DFT results

## monoclinic La6SiP2Te3 (space group C2/m)
r²SCAN+rVV10 results
Drude plasma frequency: 3.21 eV
Fermi velocity v_F (rms): 5.64 ×10⁵ m/s
ρ_0λ product: 28.0 ×10⁻¹⁶ Ω m²
lowest plasma frequency ω_p: 2.71 eV
maximum plasma frequency: 3.51 eV
ρ × λ (best axis): 23.9 ×10⁻¹⁶ Ω m²

## NiPt3B2 (space group Pm)
DFT-r2SCAN results
optical dielectric constant (real part, 633 nm): 4.5
absorptive part ε_2 of the complex permittivity for 633 nm light: 15

## tetragonal Rh-Pd-Pt compound Rh6PdPt (space group P4/mmm)
DFT-r2SCAN results
Rh 4d orbital occupancy per atom: 8.2
centroid of the occupied Rh 4d PDOS (E_F = 0): -2.91 eV
Pd 4d orbital occupancy per atom: 9.1
centroid of the occupied Pd 4d PDOS (E_F = 0): -3.61 eV
Pt 5d orbital occupancy per atom: 8.8
centroid of the occupied Pt 5d PDOS (E_F = 0): -4.25 eV

## monoclinic Zr-Ti-In compound Zr5Ti2In5 (space group C2/m)
DFT-r2SCAN results
formation energy: -0.29 eV/atom

## stillwellite-type BaBPO5
DFT-r2SCAN results
rate of change of the band gap with pressure: 62.5 meV/GPa
theoretical V(dE_g/dV): -5.50 eV
theoretical derivative of the smallest direct gap with respect to ln V: -5.50 eV
bulk modulus B: 88.1 GPa

## RbAcPdO3 (space group C2/m)
DFT-r2SCAN results
Rb-site V_zz: -4.33 ×10²¹ V/m²
quadrupole asymmetry parameter for rubidium: 0.22
modulus of the rubidium nuclear quadrupole coupling e²Qq/h: 14.0 MHz
highest-frequency Rb NQR line: 7.05 MHz
Ac-site V_zz: 13.0 ×10²¹ V/m²
quadrupole asymmetry parameter for actinium: 0.51

## tetragonal Sr-La-Mg-Ru compound SrLa2MgRu (space group P4/mmm)
DFT-r2SCAN results
interstitial electron count per f.u.: 0.14

## monoclinic Sb3O4F (space group Cc)
DFT-r2SCAN results
F-site V_zz: 9.40 ×10²¹ V/m²
quadrupole asymmetry parameter for fluorine: 0.16